First-principles data

We ran PET-MAD-S 1.6 (machine-learned potential) on tetragonal KAcSnPbSe4 (space group I-4m2) and found that its E_form is -1.25 eV atom⁻¹. We ran LAK on hexagonal MnIn (space group P6/mmm) (remark: doubtful: it includes the strain energy of another functional's geometry) and found that its E_form is 0.01 eV atom⁻¹.